## MgAg3Zn2 (#65)
r2SCAN meta-GGA results
quadrupole coupling size (Zn): 2.08 MHz
highest NQR line (Zn): 0.600 MHz

## NH4SbO2 (#14)
r²SCAN+rVV10 results
quadrupole coupling size (Sb): 534 MHz
highest NQR line (Sb): 154 MHz

## KLu(C2O4)2·4H2O (#88)
r²SCAN+rVV10 results
quadrupole coupling size (Lu): 20.4 MHz
highest NQR line (Lu): 4.37 MHz
field gradient Vzz (C): 3.81 ×10²¹ V/m²
field gradient's asymmetry (C): 0.30

## SrMgIn3 (#119)
r2SCAN meta-GGA results
quadrupole coupling size (Mg): 5.40 MHz
highest NQR line (Mg): 1.62 MHz

## wurtzite-derived MnGeN2
r2SCAN meta-GGA results
quadrupole coupling size (Ge): 3.75 MHz
highest NQR line (Ge): 0.588 MHz

## CaRu4B4 (P42/nmc)
r2SCAN meta-GGA results
quadrupole coupling size (Ru): 108 MHz
highest NQR line (Ru): 32.5 MHz
field gradient Vzz (B): 0.56 ×10²¹ V/m²
field gradient's asymmetry (B): 0.65
quadrupole coupling size (B): 0.545 MHz
highest NQR line (B): 0.291 MHz

## Ti2Pt2Zn (#127)
r2SCAN meta-GGA results
quadrupole coupling size (Zn): 12.8 MHz
highest NQR line (Zn): 3.83 MHz

## LuCo3B2 (P6/mmm)
r2SCAN meta-GGA results
quadrupole coupling size (Co): 48.9 MHz
highest NQR line (Co): 10.2 MHz
field gradient Vzz (B): -0.31 ×10²¹ V/m²
field gradient's asymmetry (B): 0.03
quadrupole coupling size (B): 0.308 MHz
highest NQR line (B): 0.154 MHz